Calculated properties

## amorphous InGaZnO4 (quenching rate = 270 K/ps) with one O atom replaced by F, site-averaged, Fermi level at the conduction band minimum (n-type limit), ½F2 and ½O2 references
HSE06 results
remark: a learned potential made the glass; not checked against measurements; some of its traps are shallow in r2SCAN, and may ionise in a larger cell
formation energy at charge -1: 0.40 eV

## bond-breaking step CH3OH* → CH3* + OH* on C54-TiSi2(131) (a < b < c) terminated in Si/Ti
harmonic transition-state theory on optB88-vdW//rev-vdW-DF2 results
remark: the same calculation in rev-vdW-DF2 missed its lab check on barriers
200 °C forward rate constant, log10(k/s⁻¹): 2.7
300 °C forward rate constant, log10(k/s⁻¹): 4.8
400 °C forward rate constant, log10(k/s⁻¹): 6.2
log10 of the reverse rate constant in s⁻¹ at 300 °C, per site at unit coverages: -7.7
log10 of the fraction of gas-phase collisions with the surface that lead to reaction at 300 °C: -0.2